MnP-type NiSi with Ti substituted on Ni sites at the (101) twin boundary, most stable solute configuration, Γ = 1/1.01 atoms/nm²; r²SCAN; d_min(Ti-Ni) at the Ti solute 2.49 Å; d_min(Ti-Si) at the Ti solute 2.56 Å; Bader charge of solute Ti 1.46 e; V_Vor(Ti solute) 15.5 Å3
Al-site Ti at the [1-10] symmetric tilt Σ3 (111) grain boundary in CsCl-type NiAl, most stable solute configuration, Γ = 1/0.57 atoms/nm²; r²SCAN; d_min(Ti-Ni) at the Ti solute 2.40 Å; d_min(Ti-Al) at the Ti solute 2.91 Å; Bader charge of solute Ti 1.39 e; V_Vor(Ti solute) 13.1 Å3